{"compound": "4H-SiC", "system": "Fe_i, 4H polytype, charge state -2", "method": "DFT-HSE06", "remark": "from a small supercell, whose images affect the defect strongly", "on-site force constant of Fe (softest direction) [eV/Å²]": 22.8, "on-site force constant of Fe (intermediate direction) [eV/Å²]": 22.8, "on-site force constant of Fe (stiffest direction) [eV/Å²]": 23.5}
{"compound": "c-In2O3", "system": "Fe_In, S6-symmetric In site, charge +2, 3 unpaired electrons", "method": "DFT-HSE06", "on-site force constant of Fe (softest direction) [eV/Å²]": 16.9, "on-site force constant of Fe (intermediate direction) [eV/Å²]": 21.2, "on-site force constant of Fe (stiffest direction) [eV/Å²]": 21.2}